First-principles data

| compound | space group | case | functional | result | experiment |
|---|---|---|---|---|---|
| HgTiTe2 | P6_3/mmc | - | r2SCAN | formation energy per atom -0.6 eV/atom | - |
| Ba2Pb2ZnF10 | I4/mmm | - | r2SCAN | formation energy per atom -3.2 eV/atom | - |
| Mo12Al3Si | Pmmm | hydrogen in an interstitial position (H(i)) | r2SCAN | binding energy for single-H insertion -0.50 eV; relaxation volume of one H interstitial 3.0 Å3; change in total magnetic moment of the cell on adding one H atom 0.00 μB | - |
| CsTc2P2 | I4/mmm | (001) surface | PBE | surface energy 0.2 J/m2 | - |
| Zn2GeSe4 | I-4 | - | HSE06 | theoretical Eg (direct) 2.05 eV | - |
| Li5AlO4 | Pmmn | - | r2SCAN | self-trapping energy EST of a hole 0.93 eV; self-trapped hole level depth 2.34 eV | - |
| alpha-UO3 | P-3m1 | - | r²SCAN+rVV10 | formation energy per atom -3.2 eV/atom | UO3 (orthorhombic): formation enthalpy = -1223.8 kJ/mol (298 K) |
| SbO(AsO4) | P2_12_12_1 | - | HSE06 | theoretical Eg (direct) 4.11 eV | - |